Simulation summary

## gas-phase reaction Cu(nacnac)(C2Me2) → Cu(nacnac) + butyne, C2Me2: 2-butyne, butyne: 2-butyne, nacnac: N,N'-dimethyl-2,4-pentanediiminato
a collision-limit estimate on CCSD(T)//PBE0-D3(BJ) results
remark: not checked against measurements
log10 of an upper bound on the high-pressure rate constant in s⁻¹ (200 °C): 5.2
log10 of an upper bound on the high-pressure rate constant in s⁻¹ (300 °C): 7.6
log10 of an upper bound on the high-pressure rate constant in s⁻¹ (400 °C): 9.2

## the gas-phase insertion SiCl(CH3)3 + SiCl2 → CH3SiCl(CH3)SiCl2CH3
transition-state theory with Eckart tunneling on ωB97M-V//ωB97X-D3(BJ) results
remark: this method missed its lab check on rates; may be far slower at low pressure
log10 of the rate constant in cm³ molecule⁻¹ s⁻¹ (100 °C, high-pressure limit): -31.8
log10 of the rate constant in cm³ molecule⁻¹ s⁻¹ (200 °C, high-pressure limit): -28.4
log10 of the rate constant in cm³ molecule⁻¹ s⁻¹ (300 °C, high-pressure limit): -26.1
log10 of the rate constant in cm³ molecule⁻¹ s⁻¹ (400 °C, high-pressure limit): -24.5

## HfBeSi (space group No. 194), r2SCAN-optimized geometry
LAK results
mean Fermi velocity: 6.79 ×10⁵ m/s

## cuprite red copper oxide, boron atom occupying a copper lattice site
DFT-HSE06 results
zero phonon line (electron capture at charge +1): 1.54 eV
relaxation energy (electron capture at charge +1): 0.86 eV
mean phonon energy (electron capture at charge +1): 29 meV
classical barrier to nonradiative capture (electron capture at charge +1): 0.14 eV
emission peak if radiative (electron capture at charge +1): 0.68 eV
emission width at 300 K (electron capture at charge +1): 0.52 eV

## polar orthorhombic (Pca21) ZrO2 with Sr on 3.12% of the cation sites and compensating vacancies on 1.56% of the O sites, (001) film at +2% biaxial strain, one quasi-random Zr31SrO63 cell, single domain, axis 1 the long one and 3 along the polarization as counted from fluorite
DFT (LDA) results
remark: not checked against measurements
elastic constant C11: 300 GPa
elastic constant C22: 350 GPa
elastic constant C33: 327 GPa
elastic constant C23: 109 GPa
elastic constant C13: 96 GPa
elastic constant C12: 102 GPa

## wurtzite GaN (space group P63mc), interstitial H, charge 0, spin 1/2, about C3v symmetry, nucleus: N with 4 Ga at 1.94 to 1.98 Å and 1 H at 2.14 Å, 2.14 Å from the atom with the most spin, mean of 3 alike
DD-PBE0 on HSE06 geometries results
remark: this charge is never the stable one
isotropic ¹⁴N hyperfine coupling a: 17.9 MHz
axial ¹⁴N hyperfine coupling b (A∥ = a + 2b): 3.30 MHz
quadrupole coupling eQVzz/h of ¹⁴N: 0.18 MHz
net spin on the atom (in its Voronoi cell): 0.062 electrons

## monoclinic HfO2(010) between TiN(001) electrodes with 7.5 more O per nm², O atom (bonded to 4 Ti at 2.00 to 2.31 Å; 0.3 Å from the defect's centre; 0.3 Å into the electrode from the electrode's outer plane) at an N vacancy (in the electrode's outer plane) in a stack
LAK ΔSCF on r2SCAN geometries results
remark: atoms' shifts narrowly missed their lab check; one small model of the interface; includes a wider rearrangement of the stack; atoms move off their sites
core-level O 1s binding-energy shift (relative to the same atom without the defect): 0.07 eV

## hexagonal cadmium monosulfide, chromium in an interstitial position
DD-RSH-CAM results
remark: a lower state may be missing; this method missed its lab check on levels
zero phonon line (hole capture at charge +1): 1.91 eV
relaxation energy (hole capture at charge +1): 0.84 eV
mean phonon energy (hole capture at charge +1): 23 meV
lower bound on the Huang Rhys factor (hole capture at charge +1): 36.0
classical barrier to nonradiative capture (hole capture at charge +1): 0.34 eV
emission peak if radiative (hole capture at charge +1): 1.06 eV

## amorphous In2O3, O atom (bonded to 3 In; 3.27 Å from the defect) at interstitial H (charge -1; as H on metal; nearest metals In at 1.7 Å, In at 2.0 Å, In at 3.0 Å, In at 3.1 Å and In at 3.1 Å)
DFT-r2SCAN results
remark: such values missed their lab check; a learned potential made the glass; usually not the lowest form at this charge; includes a lasting rearrangement of the glass
quadrupole coupling C_Q of ¹⁷O: 3.75 MHz
field-gradient asymmetry η: 0.47

## amorphous InGaZnO4, O atom (neighbours Ga at 1.85 Å (which has 4 O), Zn at 1.87 Å (3 O), In at 2.27 Å (6 O), In at 2.39 Å (6 O); 3.02 Å from the defect) at an O vacancy (charge 0; the missing O was bonded to 2 Ga and 1 Zn; nearest metals Ga at 1.6 Å, Ga at 1.6 Å, Zn at 2.0 Å, Zn at 3.8 Å and In at 3.8 Å)
LAK with a full core hole on r2SCAN geometries results
remark: such values missed their lab check; a learned potential made the glass
shift of the onset of the O K-edge absorption (relative to the same atom without the defect): -0.58 eV
shift of the centroid of the O K-edge absorption (relative to the same atom without the defect): 0.04 eV

## free pair of neutral chromium and bromine atoms, lowest electronic state found, unrestricted calculation
scalar-relativistic MP2 results
remark: unlike r2SCAN's
net number of unpaired spins (1.2 Å apart): 1
net number of unpaired spins (1.3 Å apart): 3
net number of unpaired spins (1.4 Å apart): 3

## amorphous SiO2 bearing 4.1 OH groups per square nanometer, C atom (in a molecule with no bond to the surface; bonded to 2 H and 2 C) of intact adsorbed EtCOOH, surface coverage 0.69 nm⁻²
PBEsol ΔSCF on r2SCAN+rVV10 geometries results
remark: its lab check passed, but had no case like this; one small patch, and a learned potential made the glass; the surface is metastable, as it has a lower form
core-level C 1s binding energy (from the vacuum level of the adsorbate-free surface, calibrated to one measured line): 290.53 eV

## bond cleavage in gaseous CuI2⁻ yielding CuI⁻ and a neutral I atom
ωB97M-V//ωB97X-D3(BJ) results
remark: not checked against measurements; the double hybrid and the other functionals disagree
dissociation energy at 0 K: 4.32 eV

## 4H-SiC(0001) surface with each topmost Si atom terminated by one H, band of the symmetric Si-C stretch of CH3 bonded to Si (one mode per cell) at the reacting site after the step Si-H* + SiMe3(NMe2) → Si-SiMe3* + HNMe2, computational cell 1.0 nm² in area
DFT-PBEsol results
remark: not checked against measurements; the product may have lower forms
infrared intensity (per cell, field normal to the surface): 1.9 km/mol

## free pair of neutral copper and rhodium atoms, energies in the center-of-mass system, collision at zero impact parameter, lowest state found
scalar-relativistic PBE0 results
remark: not checked against measurements
distance of closest approach (at 1000 eV): 0.608 Å
distance of closest approach (at 3000 eV): 0.4367 Å

## NH2/NH-terminated β-Si3N4(0001) with 6.0 NH2 nm⁻² and 6.0 NH nm⁻², F atom (bonded to Ti; accepting an H bond from N; one of 2 alike) of intact adsorbed TiF4, surface coverage 0.67 nm⁻²
r2SCAN on r2SCAN+rVV10 geometries results
Bader charge of F (ground state): -0.65 e
Bader charge of F (with the core hole, counting its charge): 0.03 e
adsorbate's gain of Bader electrons with the core hole (which overstates the charge transfer): 0.24
range of the initial-state F 1s shifts over the like atoms (highest less lowest): 0.22 eV

## free pair of neutral titanium and iridium atoms, zero of energy at infinitely separated atoms, lowest electronic state obtained
scalar-relativistic ωB97M-V results
remark: not checked against measurements; lacks spin-orbit coupling, which matters here
interaction energy (1 Å apart): 132.8 eV
interaction energy (1.1 Å apart): 78.20 eV
interaction energy (1.2 Å apart): 44.98 eV
interaction energy (1.3 Å apart): 24.60 eV
interaction energy (1.4 Å apart): 12.15 eV
interaction energy (1.5 Å apart): 4.786 eV

## gaseous CH3CH2CHCHO
ωB97M-V//ωB97X-D3(BJ) results
remark: not checked against measurements
adiabatic electron affinity: 1.62 eV

## gas-phase protolysis Rh(C2H4)2Cp + HCOOH → Rh(C2H4)2(HCOO) + CpH
ωB97M-V//ωB97X-D3(BJ) results
Eckart tunneling factor at the highest transition state (100 °C): 5
Eckart tunneling factor at the highest transition state (200 °C): 2.6
Eckart tunneling factor at the highest transition state (300 °C): 1.9
Eckart tunneling factor at the highest transition state (400 °C): 1.6

## the gas-phase dissociative electron attachment e⁻ + Zr(vinyl)Cl3 → ZrCl3⁻ + C2H3
B2GP-PLYP-D3(BJ)//ωB97X-D3(BJ) results
remark: not checked against measurements; a ground state's spin is unsure; spin-contaminated
thermochemical threshold energy at 0 K: 2.16 eV

## sapphire (aluminum(III) oxide), nitrogen in an interstitial position, net charge +3 e
DFT-r2SCAN results
remark: metastable, as the same atoms form a lower defect
Bader charge of O (mean over 2 atoms 1.4 Å from the defect's centre): -1.03 e
Bader charge of O (one atom 1.5 Å from the defect's centre): -1.05 e
Bader charge of Al (one atom 2.2 Å from the defect's centre): 2.51 e
Bader charge of Al (one atom 2.3 Å from the defect's centre): 2.50 e
Bader charge of O (mean over 2 atoms 2.4 Å from the defect's centre): -1.65 e
Bader charge of O (one atom 2.5 Å from the defect's centre): -1.65 e

## gas-phase reaction AsH2Et → AsH3 + C2H4
transition-state theory on CCSD(T)//PBE0-D3(BJ) results
remark: not checked against measurements
log10 of the high-pressure rate constant in s⁻¹ (200 °C): -15.6
log10 of the high-pressure rate constant in s⁻¹ (300 °C): -10.5
log10 of the high-pressure rate constant in s⁻¹ (400 °C): -6.9

## Hf replacing one Ni atom at a depth of 3.8 Å in Ni-terminated δ-Ni2Si(100), c > a > b cell setting
RPBE on rescaled rev-vdW-DF2 geometries results
remark: the same calculation in rev-vdW-DF2 missed its lab check on pure metals; the clean slab may be magnetic; a whole plane shifted sideways, so it may depend on the slab's size
substitution energy (Hf taken from solid Hf, Ni returned to ferromagnetic solid Ni): 0.97 eV

## gas-phase addition of H2O to CrO2Cl2 to form CrO(OH)2Cl2
CCSD(T)//ωB97X-D3(BJ) results
remark: not checked against measurements; its basis overbinds saddles with such heavy atoms, so the barrier is probably too low
activation enthalpy at 298 K (from separated reactants, singlet path): 146.3 kJ/mol